Calculated properties

formula  symmetry  system  method  energy released on N2 uptake [eV per molecule]  first-step gravimetric N2 capacity [%]
Ni3CoMgDy  R3m  species: N2  r2SCAN meta-GGA  6.71  1.0